Calculated properties

With MACE-MPA-0 (machine-learned potential), we obtain for AlFeGa (#47) a lowest optical phonon at the zone centre (negative if imaginary) of 142.7 cm⁻¹. Calculations on Au2AlGaSSe3 (P1) (on the lattice of Ag2AlGaSSe3) with r²SCAN yield a mean distance to the nearest neighbour of 2.357 Å and a mean distance from the Au site to its 4 nearest neighbours of 2.789 Å. Calculations on HfTeHI (R3m) (+6.75% shear strain between [1-100] and [0001]) with SOGGA11 (remark: doubtful) yield an electron effective mass of 0.71 m_e. With M11-L, we obtain for CGe2 (#20) a density of states within about 0.4 eV of the Fermi level of 0.057 states/eV per atom. With PBE0, we obtain for LaAlSe2 (Cm) a volume of 24.7 Å³/atom. Calculations on Cu3MnSe2Te2 (#35) with SevenNet-l3i5 (machine-learned potential) yield a lowest optical phonon at the zone centre (negative if imaginary) of 51.22 cm⁻¹. With PBEsol, we obtain for hexagonal Laves phase Os2Y (+1.2% isotropic strain within the (0001) plane) a volume of 17.7 Å³/atom. Calculations on AlCd2NaTe4 (#121) with PBEsol (remark: without LO-TO splitting) yield a highest zone-center phonon of 307 cm-1.